Simulation summary

compound & case & functional & remark & result \\
\hline
AlClI$_{2}$ on Al/Co-terminated CoAl(110) in the presence of preadsorbed chlorine (6.6 × 10¹⁴ atoms/cm²) & 0.91 nm² cell & rev-vdW-DF2 & this method missed its lab check on clean surfaces; the layer rearranges into a higher form than its reference, and a lower one may exist & adsorption energy (negative if bound) -1.00 eV \\
Si$_{2}$Cl$_{6}$/GaN(0001) with NH$_{2}$ and NH$_{3}$ on the top-layer Ga atoms in a 3:1 ratio & coverage 0.95 per nm², intact & rev-vdW-DF2//r2SCAN+rVV10 & not checked against measurements; the slab has an unscreened polarization field; at best metastable, as a reacted form is lower in r2SCAN+rVV10 & adsorption energy (negative if bound) -0.43 eV \\
OH adsorption on AlN(0001) with F coverage of three quarters relative to the top Al atoms & coverage 1.00 per nm², intact & RPBE-D3//r2SCAN+rVV10 & not checked against measurements; the slab has an unscreened polarization field; a bond of the surface opens & adsorption energy (negative if bound) -2.09 eV \\
Zr(NEtMe)4 adsorbed on bare Si0.5Ge0.5(100), with buckled dimers (p(2×2)) & coverage 0.41 per nm², intact & RPBE-D3//r2SCAN+rVV10 & the same calculation in r2SCAN+rVV10 missed its lab check; partly dissociated, with a bond stretched by over 18%; one random arrangement of the alloy & adsorption energy (negative if bound) -2.87 eV \\
Si$_{2}$H$_{6}$ adsorbed on Si-terminated RhSi(011) (MnP type, axes b < a < c) carrying 12.6 preadsorbed Si per nm² & 1.58 nm² cell & optB88-vdW//rev-vdW-DF2 & the same calculation in rev-vdW-DF2 missed its lab check on clean surfaces; the search may have missed a lower arrangement of the layer & adsorption energy (negative if bound) -0.53 eV \\
NH$_{3}$ adsorbed on Rh(111) with a precoverage of 9.9 CO nm⁻² & 1.01 nm² cell & r2SCAN+rVV10//rev-vdW-DF2 & the same calculation in rev-vdW-DF2 missed its lab check on clean surfaces; the slab's lower magnetic state isn't used & adsorption energy (negative if bound) -1.77 eV; change in adsorption energy from the clean surface (positive if weaker) -0.51 eV \\
WF$_{6}$/SrO-terminated tetragonal SrTiO$_{3}$(001) (clean) & coverage 0.83 per nm², intact & ωB97M-V//r2SCAN+rVV10 & not checked against measurements; the real surface's reconstruction is left out & adsorption energy (negative if bound) -4.65 eV \\
Hf(NMe2)4 adsorbed on bare diamond(100), with symmetric dimers (2×1) & coverage 0.99 per nm², intact & ωB97M-V//r2SCAN+rVV10 & the same calculation in r2SCAN+rVV10 missed its lab check; partly dissociated, with a bond stretched by over 18%; at best metastable, as a reacted form is lower in r2SCAN+rVV10 & adsorption energy (negative if bound) -3.56 eV \\